one Ru atom on free-standing pristine monolayer 1H-WSe2, at 2% biaxial tension, where it lands, in a periodic sheet of 81 atoms by r2SCAN+rVV10 -> highest filled level relative to the vacuum (on the atom's side) -4.84 eV, lowest empty level relative to the vacuum (on the atom's side) -3.95 eV
one Rh atom on defect-free freestanding single-layer 1T-HfS2, landing site, 48 atoms in the sheet supercell by r2SCAN+rVV10 -> highest filled level relative to the vacuum (on the atom's side) -5.77 eV, lowest empty level relative to the vacuum (on the atom's side) -5.41 eV
Pd adatom on a free-standing 1T-SnS2 monolayer containing a single top-layer S vacancy, binding site reached from above, in-plane periodic sheet, 47 atoms per cell excluding the adatom by r2SCAN+rVV10 -> highest filled level relative to the vacuum (on the atom's side) -6.54 eV, lowest empty level relative to the vacuum (on the atom's side) -4.94 eV
Mg adatom on a free-standing 1T-ZrS2 monolayer containing a single top-layer S vacancy, binding site reached from above, in-plane periodic sheet, 47 atoms per cell excluding the adatom by HSE06+rVV10 on r2SCAN+rVV10 geometries (remark: the spin state depends on the k-mesh) -> highest filled level relative to the vacuum (on the atom's side) -4.92 eV, lowest empty level relative to the vacuum (on the atom's side) -4.64 eV
free-standing monolayer 1H-MoS2 with two S vacancies, one in each face and as close as they can be, at 4% biaxial tension, in a periodic sheet of 79 atoms by HSE06+rVV10 on r2SCAN+rVV10 geometries -> highest filled level relative to the vacuum -6.15 eV, lowest empty level relative to the vacuum -5.05 eV
lone V atom on a substrate-free pristine 1H-MoSe2 single layer, landing site, 81 atoms in the sheet supercell by HSE06+rVV10 on r2SCAN+rVV10 geometries -> highest filled level relative to the vacuum (on the atom's side) -4.31 eV, lowest empty level relative to the vacuum (on the atom's side) -3.57 eV
one K atom on unsupported monolayer h-BN with a hole formed by removing one N and its three neighbours, its 6 rim atoms each bonded to one H, landing site, 74 atoms in the sheet supercell by HSE06+rVV10 on r2SCAN+rVV10 geometries -> highest filled level relative to the vacuum (on the atom's side) -2.68 eV, lowest empty level relative to the vacuum (on the atom's side) -1.89 eV
one Al atom on free-standing monolayer 1H-MoS2 with two neighbouring S vacancies in the upper face, where it lands from above, in a periodic sheet of 79 atoms by r2SCAN+rVV10 -> highest filled level relative to the vacuum (on the atom's side) -5.33 eV, lowest empty level relative to the vacuum (on the atom's side) -4.86 eV
single Ta atom on freestanding GaSe monolayer with one Se vacancy in the top Se layer, binding site reached from above, in-plane periodic sheet, 63 atoms per cell excluding the adatom by HSE06+rVV10 on r2SCAN+rVV10 geometries -> highest filled level relative to the vacuum (on the atom's side) -5.62 eV, lowest empty level relative to the vacuum (on the atom's side) -3.81 eV
single Sb atom on freestanding 1T-HfS2 monolayer with two S vacancies at nearest sites on opposite faces, landing site, 46 atoms in the sheet supercell by HSE06+rVV10 on r2SCAN+rVV10 geometries (remark: the spin state depends on the k-mesh) -> highest filled level relative to the vacuum (on the atom's side) -5.23 eV, lowest empty level relative to the vacuum (on the atom's side) -4.90 eV
one potassium atom on free-standing monolayer 1H-MoS2 with a vacancy of one molybdenum and three of its sulfur neighbours (cut from the upper face), binding site reached from above, in-plane periodic sheet, 77 atoms per cell excluding the adatom by HSE06+rVV10 on r2SCAN+rVV10 geometries -> highest filled level relative to the vacuum (on the atom's side) -5.15 eV, lowest empty level relative to the vacuum (on the atom's side) -4.18 eV
individual Au atom on a free-standing 1H-MoTe2 membrane with a single-atom Mo vacancy, landing site, 62 atoms in the sheet supercell by HSE06+rVV10 on r2SCAN+rVV10 geometries -> highest filled level relative to the vacuum (on the atom's side) -5.01 eV, lowest empty level relative to the vacuum (on the atom's side) -4.26 eV
one Sc atom on free-standing pristine monolayer 1T-PtSe2, where it lands, in a periodic sheet of 48 atoms by HSE06+rVV10 on r2SCAN+rVV10 geometries -> highest filled level relative to the vacuum (on the atom's side) -5.30 eV, lowest empty level relative to the vacuum (on the atom's side) -4.39 eV
single Ta atom on freestanding 1H-MoS2 monolayer with an S divacancy formed by removing the top and bottom S atoms of one column, landing site, 79 atoms in the sheet supercell by r2SCAN+rVV10 -> highest filled level relative to the vacuum (on the atom's side) -5.06 eV, lowest empty level relative to the vacuum (on the atom's side) -4.49 eV
one Mo atom on a free-standing trigonal-prismatic (1H) MoSe2 monolayer with two adjacent Se top-bottom pairs missing, landing site, 77 atoms in the sheet supercell by HSE06+rVV10 on r2SCAN+rVV10 geometries -> highest filled level relative to the vacuum (on the atom's side) -5.38 eV, lowest empty level relative to the vacuum (on the atom's side) -4.52 eV
one cesium atom on an unsupported, defect-free monolayer of GaS, landing site, 64 atoms in the sheet supercell by HSE06+rVV10 on r2SCAN+rVV10 geometries (remark: the spin state depends on the k-mesh) -> highest filled level relative to the vacuum (on the atom's side) -2.30 eV, lowest empty level relative to the vacuum (on the atom's side) -2.05 eV